{"compound": "WMoSeTe₃", "system": "neutral molybdenum-on-tungsten antisite defect in a sheet, 36-atom supercell", "method": "HSE06", "remark": "doubtful", "ionization potential (IP) [eV]": 5.43}
{"compound": "BeZn₃SeTe₃", "space_group": "Cm", "system": "(010)-oriented surface, slab thickness = 8.3 Å", "method": "HSE06", "ionization potential (IP) [eV]": 5.91}
{"compound": "Zn₂SiF₈", "space_group": "C2/m", "system": "(100)-oriented surface, slab thickness = 8.7 Å", "method": "PBEsol", "ionization potential (IP) [eV]": 8.42}
{"compound": "Tl₂MnCl₂Br₄", "space_group": "I4/mmm", "system": "(101)-oriented surface, slab thickness = 5.7 Å", "method": "PBEsol", "ionization potential (IP) [eV]": 6.50}